First-principles data

LiYSe2 (space group R-3m) by GGA-PBE → calculated density 4.53 g/cc, E_hull (compound itself excluded from the hull) -41 meV per atom, cohesive energy of the solid 4.48 eV per atom
NiFe2TiO6 (space group R3) by r2SCAN+U → calculated density 5.14 g/cc, E_hull (compound itself excluded from the hull) 35 meV per atom
B2KNaS4 (space group C2) by r2SCAN+rVV10 → calculated density 2.17 g/cc, E_hull (compound itself excluded from the hull) 82 meV per atom, cohesive energy of the solid 4.25 eV per atom
Ga2MgTe4 (space group I-42m) by rev-vdW-DF2 → calculated density 4.98 g/cc, E_hull (compound itself excluded from the hull) 14 meV per atom
BiSeBr (bismuth selenide bromide) (space group P3m1) by r2SCAN+rVV10 → calculated density 6.45 g/cc, E_hull (compound itself excluded from the hull) 7 meV per atom, cohesive energy of the solid 2.87 eV per atom [experiment: BiSeBr (Pnma): density 6.94 g/cm³ (298 K, X-ray)]
CoO3V (space group Cc) by r2SCAN+U → calculated density 5.27 g/cc, E_hull (compound itself excluded from the hull) 57 meV per atom
filled skutterudite Fe4P12U by r²SCAN → calculated density 5.95 g/cc, E_hull (compound itself excluded from the hull) -38 meV per atom, cohesive energy of the solid 4.36 eV per atom
FeSi-type manganese silicide by GGA-PBE → calculated density 5.98 g/cc, E_hull (compound itself excluded from the hull) -73 meV per atom, cohesive energy of the solid 4.68 eV per atom, total DOS at the Fermi energy 0.55 per eV per atom [experiment: density 5.9 g/cm³ (cubic)]
NeO4Rb2Sr (space group I-42d) by r²SCAN → calculated density 4.01 g/cc, E_hull (compound itself excluded from the hull) 31 meV per atom, cohesive energy of the solid 3.18 eV per atom
TiNi4P2 (space group P42/mnm) by r²SCAN → calculated density 7.09 g/cc, E_hull (compound itself excluded from the hull) 15 meV per atom, cohesive energy of the solid 5.02 eV per atom, total DOS at the Fermi energy 0.73 per eV per atom
cubic monocalcium silicate perovskite by r²SCAN → calculated density 4.24 g/cc, E_hull (compound itself excluded from the hull) 195 meV per atom, cohesive energy of the solid 6.14 eV per atom [experiment: density 4.23 g/cm³ (perovskite, 298 K)]
Mg2SeTe (space group I-42d) by GGA-PBE → calculated density 3.48 g/cc, E_hull (compound itself excluded from the hull) 13 meV per atom, cohesive energy of the solid 3.07 eV per atom